Q: What does DFT-r2SCAN give for CoCdC<sub>2</sub>O<sub>6</sub> (R-3)?
A: The highest spin moment of any atom is 2.668 Bohr magnetons.

Task: estimate the r2SCAN+D3(BJ) result for a 2D sheet of ReMoTaSe<sub>6</sub> (Cm) (3L) (remark: doubtful).
Answer: ionization potential 5.00 eV